{"compound": "bare Cu(110)", "system": "reaction MoCl5 → MoCl4* + Cl* at a full inhibitor layer of (dimethylamino)trimethylsilane (bound by SiMe3(NMe2) → SiC5H14N* + ½ H2; 1.9 per nm²), 1.08 nm² cell, gas at 10 Pa", "method": "transition-state theory on r²SCAN+rVV10", "remark": "not checked against measurements; an unconfirmed saddle; the inhibitors move aside, over an unknown barrier; the product can fall back, so it assumes a further step that takes 1 s; with estimated vibrations", "common logarithm of the net per-site reaction rate in s⁻¹ at 250 °C, competition from other reactions ignored": 2.7, "common logarithm of the net per-site reaction rate in s⁻¹ at 400 °C, competition from other reactions ignored": 2.3, "common logarithm of the net per-site reaction rate in s⁻¹ at 550 °C, competition from other reactions ignored": 2.0}
{"compound": "disordered RuO2/Ru(0001) with 3.8 OH nm⁻², a stand-in for ruthenium's native oxide", "system": "reaction O-H* + Ru(EtCp)2 → O-Ru(EtCp)* + EtCpH (Ru(EtCp)2 = bis(ethylcyclopentadienyl)ruthenium) at a full inhibitor layer of pyridine (bound by pyridine → pyridine*; 1.9 per nm²), less one molecule per cell,, 1.57 nm² cell, gas at 10 Pa", "method": "transition-state theory on r²SCAN+rVV10", "remark": "not checked against measurements; one patch of a glass that a learned potential made; with estimated vibrations", "common logarithm of the net per-site reaction rate in s⁻¹ at 150 °C, competition from other reactions ignored": -10.8, "common logarithm of the net per-site reaction rate in s⁻¹ at 250 °C, competition from other reactions ignored": -6.7, "common logarithm of the net per-site reaction rate in s⁻¹ at 350 °C, competition from other reactions ignored": -5.2}
{"compound": "bare W(110)", "system": "reaction [C6H12BO2]* + HfCl4 → Cl* + [C6H12BO2]HfCl3* at a full inhibitor layer of pinacolborane (bound by HBpin → BC6H12O2* + ½ H2; 2.7 per nm²), 1.48 nm² cell", "method": "optB88-vdW//r²SCAN+rVV10", "remark": "not checked against measurements; the top may be a constrained point on the way into the layer", "ΔE‡ relative to the separated reactants [eV]": 1.82}
{"compound": "clean (100)-oriented TiN surface", "system": "reaction [C4H9S]* + CCTBA → [C4H9S]Co2(CO)5(C6H10)* + CO (CCTBA = dicobalt hexacarbonyl tert-butylacetylene) at a full inhibitor layer of butanethiol (bound by BuSH → C4H9S* + ½ H2; 5.6 per nm²), 1.78 nm² cell, gas at 10 Pa", "method": "transition-state theory on optB88-vdW//r²SCAN+rVV10", "remark": "not checked against measurements; from a constrained structure, not a true saddle; its electronic state is in doubt; the final products' energy is unknown; the reference layer relaxed to a lower form; with estimated vibrations", "common logarithm of the net per-site reaction rate in s⁻¹ at 150 °C, competition from other reactions ignored": -68.6, "common logarithm of the net per-site reaction rate in s⁻¹ at 250 °C, competition from other reactions ignored": -56.0, "common logarithm of the net per-site reaction rate in s⁻¹ at 350 °C, competition from other reactions ignored": -47.3}
{"compound": "clean (110)-oriented NiAl surface", "system": "reaction Hf(NMe2)4 → Hf(NMe2)3* + NMe2* (Hf(NMe2)4 = tetrakis(dimethylamido)hafnium) at a full inhibitor layer of butanethiol (bound by BuSH → C4H9S* + ½ H2; 6.5 per nm²), less one molecule per cell,, 0.92 nm² cell", "method": "r²SCAN+rVV10", "remark": "not checked against measurements; a product has no bond to the surface, and might desorb; a surface atom is drawn up, over an unknown barrier; includes a rearrangement of the surface; the inhibitors move aside, over an unknown barrier; the reference layer relaxed to a lower form", "reaction energy with the products still adsorbed, referenced to the separated reactants [eV]": 1.50}
{"compound": "α-cristobalite SiO2(101) slab terminated by single silanols at a coverage of 4.9 nm⁻²", "system": "reaction O-H* + RuCp2 → O-Ru(C5H5)* + CpH (RuCp2 = bis(cyclopentadienyl)ruthenium), 1.63 nm² cell", "method": "r²SCAN+rVV10", "remark": "this method missed its lab check on barriers", "transition-state energy relative to the adsorbed state [eV]": 1.87, "ΔE‡ relative to the separated reactants [eV]": 1.03}
{"compound": "pristine Ru(0001)", "system": "reaction [C6H6N]* + Si(OH)(OtBu)3 → OH* + [C6H6N]Si(OtBu)3* (Si(OH)(OtBu)3 = tris(tert-butoxy)(hydroxy)silane) at a full inhibitor layer of aniline (bound by aniline → C6H6N* + ½ H2; 1.9 per nm²), 1.57 nm² cell, gas at 10 Pa", "method": "transition-state theory on r²SCAN+rVV10", "remark": "not checked against measurements; an unconfirmed saddle; with estimated vibrations", "log10(ν / s⁻¹) of the reaction out of the adsorbed state at 250 °C": 13.5, "log10 of the rate constant from the adsorbed state in s⁻¹ at 250 °C": 2.0}
{"compound": "(0001)-oriented wurtzite ZnO with a hydroxyl-terminated surface carrying 5.6 bridged OH groups/nm²", "system": "reaction MoCl5 → MoCl3* + Cl* + Cl* (in which further bonds part too), 1.08 nm² cell", "method": "rev-vdW-DF2//r²SCAN+rVV10", "remark": "r2SCAN+rVV10 missed its lab check on barriers; a lower path may exist; includes a rearrangement of the surface; other bonds change too; the polar slab has an unscreened field", "transition-state energy relative to the adsorbed state [eV]": 0.57}
{"compound": "GaN(0001) with 75% of the surface Ga atoms bearing OH and 25% bearing H2O", "system": "reaction O-H* + MoCl5 → O-MoCl4* + HCl, 1.05 nm² cell", "method": "r²SCAN+rVV10", "remark": "not checked against measurements; other bonds change too; the polar slab has an unscreened field; the slab has a lower form", "reaction energy with the products still adsorbed, referenced to the separated reactants [eV]": -1.15, "reaction energy including product desorption, relative to the separated reactants [eV]": -0.84, "ΔE_des (gaseous product) [eV]": 0.31}
{"compound": "Cu2O(100) with 5.6 bridging OH per nm² (a model of copper's native oxide), carrying the product of O-H* + Ru(EtCp)(dmpd) → O-Ru(EtCp)* + Hdmpd", "system": "H2 adsorbed, 1.43 nm² cell", "method": "rev-vdW-DF2//r²SCAN+rVV10", "remark": "not checked against measurements; the precursor's own reaction is doubtful", "E_ads of the molecule (negative = bound) [eV]": -0.08}
{"compound": "a-HfO2 (6.7 OH/nm²)", "system": "reaction [C3H7O]* + HfCl4 → Cl* + [C3H7O]HfCl3 at a full inhibitor layer of isopropanol (bound by iPrOH + OH* → C3H7O* + H2O; 5.0 per nm²), 1.19 nm² cell, gas at 10 Pa", "method": "transition-state theory on rev-vdW-DF2//r²SCAN+rVV10", "remark": "not checked against measurements; from a constrained structure, not a true saddle; one patch of a glass that a learned potential made; other bonds change too; the top may be a constrained point on the way into the layer; with estimated vibrations", "common logarithm of the net per-site reaction rate in s⁻¹ at 150 °C, competition from other reactions ignored": -10.0, "common logarithm of the net per-site reaction rate in s⁻¹ at 250 °C, competition from other reactions ignored": -8.3, "common logarithm of the net per-site reaction rate in s⁻¹ at 350 °C, competition from other reactions ignored": -7.1}
{"compound": "amorphous WO3 with 4.1 OH per nm² (a model of tungsten's native oxide), carrying the product of O-H* + Mo(MeCp)(CO)2(NO) → O-Mo(CO)2(NO)* + MeCpH", "system": "reaction Mo(CO)2(NO)* + H2 → MoH(CO)2(NO)* + H* (with that H on an atom that held the fragment), 1.46 nm² cell", "method": "r²SCAN+rVV10", "remark": "one patch of a glass that a learned potential made; the precursor's own reaction is doubtful", "dTS(H–O) of the bond formed in the reaction [Å]": 1.04, "dTS(Mo–H) of the bond formed in the reaction [Å]": 1.87, "H-H separation in the transition state, bond broken in the reaction [Å]": 1.42, "lower bound on the imaginary frequency of the transition state [cm^-1]": 351}
{"compound": "H-terminated Si(110) (one H per top-layer Si atom)", "system": "reaction Si-H* + MoO2Cl2 → Si-Cl* + MoHO2Cl, 1.25 nm² cell, gas at 10 Pa", "method": "transition-state theory on r²SCAN+rVV10", "remark": "this method missed its lab check on sticking probabilities", "Arrhenius activation energy of the surface reaction starting from the adsorbed state at 250 °C [eV]": 1.31, "log10 of the rate constant from the adsorbed state in s⁻¹ at 250 °C": -0.7, "log10(k_rev/s⁻¹) at 250 °C": 4.0, "log10 of the reactive sticking coefficient at 250 °C": -14.7}
{"compound": "bare β-Mo2N(001)", "system": "reaction HfCl4 → HfCl3* + Cl*, 1.44 nm² cell", "method": "r²SCAN+rVV10", "remark": "this method missed its lab check on barriers; r2SCAN+rVV10's magnetism here may be an artefact; the slab has a lower form", "transition-state energy relative to the adsorbed state [eV]": 0.88, "ΔE‡ relative to the separated reactants [eV]": -3.20}
{"compound": "amorphous Si3N4 with 4.3 NH2 and 4.3 NH per nm²", "system": "reaction N-[C6H12BO2]* + Hf(NMe2)4 → N-Hf(NMe2)3* + [C6H12BO2]NMe2 (Hf(NMe2)4 = tetrakis(dimethylamido)hafnium) at a full inhibitor layer of pinacolborane (bound by HBpin + H* → BC6H12O2* + H2; 1.7 per nm²), 1.16 nm² cell, gas at 10 Pa", "method": "transition-state theory on ωB97M-V//r²SCAN+rVV10", "remark": "not checked against measurements; its edge-sharing tetrahedra may be unusually reactive; one patch of a glass that a learned potential made; the slab has a lower form; with estimated vibrations", "log10 of the rate constant from the adsorbed state in s⁻¹ at 250 °C": -10.6}
{"compound": "pristine Mo(110)", "system": "reaction Si(OH)(OtBu)3 → Si(OtBu)3* + OH* (Si(OH)(OtBu)3 = tris(tert-butoxy)(hydroxy)silane) at a full inhibitor layer of butanethiol (bound by BuSH → C4H9S* + ½ H2; 5.9 per nm²), 1.54 nm² cell", "method": "optB88-vdW//r²SCAN+rVV10", "remark": "not checked against measurements; a structure isn't fully relaxed; a surface atom is drawn up, over an unknown barrier; from a constrained structure, not a true saddle", "ΔE‡ relative to the separated reactants [eV]": 8.35, "transition-state energy relative to the adsorbed state [eV]": 9.24, "shift of the transition-state energy by the inhibitor, inhibited less uninhibited surface, each at its best site [eV]": 10.06}